{"formula": "BaSCl", "sg": "C2/m", "xc": "hybrid DFT (HSE06)", "remark": "doubtful", "harmonic average of the effective mass of holes over crystal directions [m0]": 3.075}
{"formula": "Al7P2As2Sb3", "sg": "R3m", "xc": "DFT (r2SCAN)", "harmonic average of the effective mass of holes over crystal directions [m0]": 0.302}